DFT results

Compound & Space group & System & Functional & Lowest optical phonon at the zone centre (negative if imaginary) [cm⁻¹] \\
\hline
Ga3AlPAs3 & R3m, no. 160 & - & PBEsol & 49.56 \\
Ga4NAs2Sb & I-42m, no. 121 & pressure: 1 GPa & MACE-MPA-0 (machine-learned potential) & 73.78 \\